| Compound | Symmetry | Case | Theory | Result | measured |
|---|---|---|---|---|---|
| Sn3GeO5 | P21 | Cu(Sn) center | the study of a defect (r2SCAN, against HSE06's band edges) | mid-gap defect formation energy in the most favourable chemical-potential limit 1.47 eV | - |
| Bi7Ta3O18 | P1 | - | HSE | calculated smallest direct band-gap energy E_g,dir 3.92 eV; calculated band gap including spin-orbit coupling 3.39 eV; calculated density 9.18 g cm⁻³; energy relative to the most stable decomposition products 4 meV/atom | Bi7Ta3O18 (phase not stated): density = 9.395 g/cm³ (from XRD lattice parameters) |
| BaSrZrSnO6 | F-43m | - | HSE | calculated smallest direct band-gap energy E_g,dir 6.02 eV | - |
| CsTeSe3 | P21/c | (10-1) slab | r2SCAN+rVV10 | surface energy σ 0.31 J m-2 | - |
| RbAgS3 | C2/c | - | r²SCAN | E_form -0.50 eV per atom | - |
| CuMgV2O7 | P2/c | - | r²SCAN | calculated density 3.69 g cm⁻³; energy relative to the most stable decomposition products 11 meV/atom; atomization energy per atom 5.49 eV per atom | - |
| Nb2Ru3Ge2 | R3m | - | r²SCAN | rigidity modulus 95 GPa; elastic modulus (E) 249 GPa | - |
| LiYI4 | P2/c | - | HSE | calculated smallest direct band-gap energy E_g,dir 3.95 eV | - |
| wurtz-stannite Cu2CdSiSe4 | - | H(i) center | the study of a defect (r2SCAN, against HSE06's band edges) | mid-gap defect formation energy in the most favourable chemical-potential limit 1.83 eV | - |
| CaMnSnO4 | Pnma | - | r2SCAN+U | site magnetic moment (max.) 4.18 μ_B; J_s 0.00 T; energy by which FM order is favored over the best competing order -25 meV per magnetic atom | - |
| Ca2Pd3Cu | R-3m | (10-17) surface | r²SCAN | vacuum work function 3.18 eV | - |
| ZrNbSn | I4/mmm | - | GGA-PBEsol | rigidity modulus 43 GPa; elastic modulus (E) 117 GPa | - |
| LaPdGe2 | Cmcm | - | r²SCAN | elongation of the Wulff shape 1.14; flatness of the equilibrium crystal shape 1.05; area fraction of the dominant facet family in the Wulff shape 48 %; average surface energy γ_avg of the Wulff particle 1.001 J m-2; formation energy of a 5 nm nanoparticle -0.717 eV per atom; equilibrium crystal shape (ECS) sphericity Ψ 0.94 | - |
| GdTaGe | P4/nmm | - | r²SCAN | magnetization M 2.57 μ_B/atom | - |
| Ca2ZrO4 | Pbam | - | r²SCAN | average volume per atom 13.2 Å³ per atom | - |
| BaPtAs2 | Cmcm | - | r²SCAN | rigidity modulus 29 GPa; elastic modulus (E) 77 GPa | - |